According to GGA-PBEsol, ordered Al₀.₂₅Ga₀.₇₅N in Cm, monoclinic has a VRH shear modulus G of 110.3 GPa, a Hill Young's modulus E_H of 277.8 GPa, an ω_max(Γ) of the simulation cell of 693.5 cm⁻¹, a mixing energy relative to AlN and GaN in the P63mc structure of 4.530 meV atom⁻¹, a Poisson's ratio from the Hill-averaged bulk and shear moduli of 0.259 and a Vickers hardness (empirical model) of 16.65 GPa.

At the HSE level, Al₂CV₆ in Immm, orthorhombic shows a ΔE_f of -0.38 eV per atom.

At the GGA-PBEsol level, Ge₂LaMnPd in I4̄m2, tetragonal shows a mean density of states in a window of roughly ±0.2 eV centred on E_F of 0.510 states/eV per atom, a DOS spin polarization near E_F of -1.41 % and a maximum spin magnetic moment on a single atom of 3.363 Bohr magnetons.

According to GGA-PBEsol, ordered AlP₀.₂Sb₀.₈ in R3m, rhombohedral has a ΔE_f of -0.16 eV per atom.

At the GGA-PBEsol level, AlCuNi₂ in P4/mmm, tetragonal (remark: without LO-TO splitting) shows a highest Γ-point phonon frequency of 331 cm⁻¹.

According to r²SCAN, RuCo2Ni2 in R-3m (+1.6% biaxial strain in the (0001) plane) has a mean density of states in a window of roughly ±0.2 eV centred on E_F of 1.097 states/eV per atom, a DOS spin polarization near E_F of -37.32 %, a maximum spin magnetic moment on a single atom of 1.971 Bohr magnetons, a ΔE vs. the undeformed cell of 8.875 meV atom⁻¹ and an average in-plane stress (σ_xx + σ_yy)/2 (tensile > 0) of 7.440 GPa.

According to r²SCAN, Cs₂I₄InNa in P2/m, monoclinic (+3% biaxial strain parallel to (001), zero out-of-plane strain) has a lowest zone-centre optic mode frequency (negative when imaginary) of 13.97 cm⁻¹, a mean high-frequency relative permittivity of 3.252 and a static refractive index n(0) averaged over directions of 1.803.

At the r²SCAN+D3(BJ) level, AgSe₄Sr₂Y in P2/m, monoclinic (at p = 8 GPa) shows a mean high-frequency relative permittivity of 6.477 and a static refractive index n(0) averaged over directions of 2.545.

According to GGA-PBEsol, Cs₂KNb₂O₈Y in P3m1, trigonal has a Debye temperature Θ_D from the average sound velocity of 291.3 K.

At the r²SCAN level, AgSc2In in P4/mmm shows a cell volume per atom of 21.3 Å3/atom.

According to PET-OMAD-S (machine-learned potential), SrF₂ (strontium fluoride) in Pnma, orthorhombic (remark: without LO-TO splitting) has a highest Γ-point phonon frequency of 363 cm⁻¹. In the lab, SrF2 (fluorite, Fm-3m) shows a highest zone-centre phonon of 383 cm⁻¹ (300 K).

At the GGA-PBEsol level, Br₆NiPt in R3̄, rhombohedral (remark: not the ground state) shows a lowest zone-centre optic mode frequency (negative when imaginary) of 48.39 cm⁻¹.

At the DFT-LDA level, MoReSSe₃ in P3m1, trigonal (remark: doubtful: it includes the strain energy of another functional's geometry) shows a ΔE_f of -0.47 eV per atom.

At the PET-OMAD-S (machine-learned potential) level, NO₂SrTa in Ima2, orthorhombic shows a cell volume per atom of 12.9 Å3/atom.

According to r²SCAN, CaSc2Te3 in P-3m1 (on the lattice of CaY2Te3) has an average nearest-neighbour interatomic distance of 3.076 angstrom and an average distance from the Sc site to its 6 nearest neighbors of 3.056 angstrom.

According to r²SCAN, Lu4NO3 in Pm-3m has a mean density of states in a window of roughly ±0.2 eV centred on E_F of 0.274 states/eV per atom.

At the r²SCAN level, ordered CuAlSe₁.₅S₀.₅ in Pm, monoclinic shows a mean high-frequency relative permittivity of 4.636 and a static refractive index n(0) averaged over directions of 2.153.

According to r²SCAN0, S₆Te₂Zr in C2/m, monoclinic (-2% (001) biaxial strain) has a theoretical smallest direct gap of 2.163 eV.

At the DFT-LDA level, SrO2 in Cmcm (+0.75% uniaxial strain along [001]) shows a mean high-frequency relative permittivity of 2.880 and a static refractive index n(0) averaged over directions of 1.697.

According to PET-OMat-S (machine-learned potential), NiTi₃ in Pm3̄n, cubic has a lowest zone-centre optic mode frequency (negative when imaginary) of 138.3 cm⁻¹.

According to HSE, ordered AlP₀.₄As₀.₄Sb₀.₂ in R3m, rhombohedral has a cell volume per atom of 23.1 Å3/atom.

According to GGA-PBEsol, Hg₂Pb₂S₅Zn in I4̄m2, tetragonal (in the Cd₂Hg₂ZnS₅ lattice) (remark: without LO-TO splitting) has a highest Γ-point phonon frequency of 365 cm⁻¹.

At the PET-OMat-S (machine-learned potential) level, ordered Ta₁.₅Nb₀.₅Co in Fmm2, orthorhombic shows a ΔE_f of -0.22 eV per atom.

At the SCAN0 level, ordered K₁.₅Na₀.₅Mo₀.₅W₀.₅O₄ in P3m1, trigonal shows a theoretical smallest direct gap of 7.400 eV.